Si(001)-(2×1):H surface (termination intact outside the sites involved), band of the Ge-H stretch of GeH bonded to Ge and two Si (one mode per cell) at the reacting site after the step SbH3(g) → SbH2* + H* (at the two atoms of one dimer (bare Ge and bare Ge)), computational cell 2.4 nm² in area | PBEsol (remark: not checked against measurements; the product may have lower forms) | infrared intensity (per cell, field normal to the surface) 17 km/mol
amorphous SiO₂ slab bearing 4.1 OH per square nanometer of surface, band of the Si-O stretch of OH bonded to Si (mixed with the motion of the slab's own bonds; symmetric Si-O stretch of OH bonded to Si; the lower in wavenumber of 2 such; one mode per cell) at the reacting site after the step O-H* + SiMe3Cl → O-SiMe3* + HCl, computational cell 1.5 nm² in area | PBEsol (remark: not checked against measurements; one small patch, and a learned potential made the glass; the product may have lower forms) | infrared intensity (per cell, field normal to the surface) 12 km/mol